Calculated properties

NdNi4Si (space group Cmmm); r²SCAN; V/N 14 Å³/atom
YPd6O8 (space group Fm-3m); r²SCAN; G 33.5 GPa; Young modulus 93.9 GPa; Poisson's coefficient ν 0.40; volumetric mass density 6.44 g/cm^3; K 157 GPa; A^U 0.20